First-principles data

Q: What does r²SCAN give for an O atom (bonded to 1 In and 2 Ga; 3.27 Å from the defect) at an O vacancy holding one H (charge +1; as H on metal; the missing O was bonded to 3 In and 1 Zn; nearest metals Zn at 1.9 Å, In at 2.0 Å, In at 2.4 Å, In at 2.4 Å and Ga at 3.5 Å) in InGaZnO4 in the amorphous state (remark: such values missed their lab check; a learned potential made the glass)?
A: The quadrupole coupling C_Q of ¹⁷O is 4.21 MHz and the field-gradient asymmetry η is 0.38.